## BaCu3InS4 (barium copper indium sulfide) (Ama2, orthorhombic)
r2SCAN results
shortest Cu–S distance: 2.27 Å
shortest In–S distance: 2.44 Å
shortest Ba–S distance: 3.22 Å

## Cu2InAlTe4 (copper indium aluminum telluride) (I-42m, tetragonal)
r2SCAN+rVV10 results
shortest Cu–Te distance: 2.57 Å
shortest Al–Te distance: 2.64 Å
shortest In–Te distance: 2.81 Å

## ordered Ba0.2Sr0.8Te (I4/mmm, tetragonal)
r2SCAN+rVV10 results
shortest Sr–Te distance: 3.31 Å
shortest Ba–Te distance: 3.38 Å

## La5Y3O12 (lanthanum yttrium oxide) (I2_12_12_1, orthorhombic)
r2SCAN results
shortest Y–O distance: 2.28 Å
shortest La–O distance: 2.39 Å

## ordered Hf0.5Ti0.5O2 (I-4m2, tetragonal)
r2SCAN results
shortest Ti–O distance: 1.97 Å
shortest Hf–O distance: 2.02 Å

## RuMgLaSrO6 (Pc, monoclinic)
r2SCAN results
shortest Ru–O distance: 1.94 Å
shortest Mg–O distance: 2.05 Å
shortest La–O distance: 2.43 Å
shortest Sr–O distance: 2.50 Å

## LaAgO2 (P63/mmc)
r2SCAN results
shortest Ag–O distance: 2.04 Å
shortest La–O distance: 2.44 Å

## ordered AuSe0.5S0.5 (Cm, monoclinic)
r2SCAN+rVV10 results
shortest Au–S distance: 2.31 Å
shortest Au–Se distance: 2.42 Å

## NiAs-type rhodium monotelluride
r2SCAN results
shortest Rh–Te distance: 2.72 Å

## W3Mn20C6 (R-3m)
r2SCAN results
shortest Mn–C distance: 2.01 Å
shortest W–Mn distance: 2.48 Å

## AgCuIn2Te4 (I-4)
r2SCAN+rVV10 results
shortest Cu–Te distance: 2.57 Å
shortest Ag–Te distance: 2.76 Å
shortest In–Te distance: 2.81 Å

## Na2UO2(BO3) (Cmcm)
r2SCAN+U results
shortest B–O distance: 1.36 Å
shortest U–O distance: 1.91 Å
shortest Na–O distance: 2.36 Å

## Li2B2S5 (Cmcm, orthorhombic)
r2SCAN results
shortest B–S distance: 1.80 Å
shortest Li–S distance: 2.54 Å

## Mn2VO7P (Cm, monoclinic)
r2SCAN+U results
shortest P–O distance: 1.53 Å
shortest V–O distance: 1.70 Å
shortest Mn–O distance: 2.07 Å

## Ca6AlN5 (calcium aluminum nitride) (P6_3/mcm, hexagonal)
r2SCAN results
shortest Al–N distance: 1.81 Å
shortest Ca–N distance: 2.41 Å

## Ca3MgFe2C6O18 (P-1, triclinic)
r2SCAN+U results
shortest C–O distance: 1.28 Å
shortest Mg–O distance: 2.08 Å
shortest Fe–O distance: 2.10 Å
shortest Ca–O distance: 2.35 Å

## HgBeS2 (mercury beryllium sulfide) (Pna2_1, orthorhombic)
r2SCAN results
shortest Be–S distance: 2.11 Å
shortest Hg–S distance: 2.54 Å

## inverse weberite ZnFeF5·2H2O
r2SCAN+U results
shortest O–H distance: 0.97 Å
shortest H–F distance: 1.84 Å
shortest Fe–F distance: 1.93 Å
shortest Zn–O distance: 2.02 Å

## SrBi2Te4 (strontium bismuth telluride) (R-3m, rhombohedral)
r2SCAN+rVV10 results
shortest Bi–Te distance: 3.07 Å
shortest Sr–Te distance: 3.29 Å

## BaCoC2O6 (P-1, triclinic)
r2SCAN+U results
shortest C–O distance: 1.28 Å
shortest Co–O distance: 2.08 Å
shortest Ba–O distance: 2.76 Å

## tin sesquioxide (Sn2O3) (R-3, rhombohedral)
r2SCAN+rVV10 results
shortest Sn–O distance: 2.06 Å

## Sr2GaNbO6 (strontium gallium niobium oxide) (I4/m, tetragonal)
r2SCAN results
shortest Ga–O distance: 1.98 Å
shortest Nb–O distance: 1.98 Å
shortest Sr–O distance: 2.64 Å

## FeSiP3O11 (R-3c, rhombohedral)
r2SCAN+U results
shortest P–O distance: 1.49 Å
shortest Si–O distance: 1.58 Å
shortest Fe–O distance: 1.99 Å

## TiSnO4 (Cm)
r2SCAN results
shortest Ti–O distance: 1.84 Å
shortest Sn–O distance: 2.03 Å